First-principles data

GaNi (P2_13) was studied in GGA-PBEsol, where its magnetization M equals 0.00 μB per atom. Within r2SCAN+rVV10, Ag2NbS4Ti (P6_3/mmc) is found to have a crystallographic density D_x of 5.81 g/cc, a formation energy ΔE_cp relative to the most competing phases of 87 meV per atom, a cohesive energy E_c of 4.75 eV per atom and a density of states at the Fermi level of 0.28 per eV per atom. columbium was studied in r²SCAN, where its enthalpy of formation equals 0.00 eV per atom. Within r2SCAN+U, tungsten(V) oxide (Cmcm) is found to have a crystallographic density D_x of 6.32 g/cc and a formation energy ΔE_cp relative to the most competing phases of 239 meV per atom. Within HSE06 fit to orders, cobaltic fluoride (C2/m) (transition: Néel) is found to have a T_N^MF (HSE06, energy mapping) of 544 K, a Weiss temperature θ from exchange constants fitted to HSE06 spin-configuration energies of -567 K, a spin-wave bandwidth (HSE06, total-energy mapping) of 72 meV and a spin-wave speed c from a spin model fitted to HSE06 energies of magnetic orderings of 23.3 km s⁻¹. HfMnZn2 (P6_3/mmc) was studied in r²SCAN, where its crystallographic density D_x equals 9.60 g/cc, its formation energy ΔE_cp relative to the most competing phases equals -1 meV per atom and its density of states at the Fermi level equals 0.67 per eV per atom. BaMn4O12 (Im-3m) was studied in r²SCAN, where its magnetization M equals 0.00 μB per atom. F5InPd (C2) was studied in r²SCAN, where its magnetization M equals 0.00 μB per atom. Tl2Se (P63/mmc) was studied in HSE, where its calculated E_gap equals 0.00 eV. Within r²SCAN, Co3SiSn (Amm2) is found to have an enthalpy of formation of -0.03 eV per atom. Within r²SCAN, Ni3S2Tl2 (R-3m) (remark: the magnetic order is undecided) is found to have a magnetization M of 0.06 μB per atom. indium orthovanadate (P2_1) was studied in r²SCAN, where its crystallographic density D_x equals 6.03 g/cc, its formation energy ΔE_cp relative to the most competing phases equals 174 meV per atom and its cohesive energy E_c equals 5.16 eV per atom. In the lab, InVO4 (phase not stated) shows a density of 4.61 g/cm³ (crystalline phase).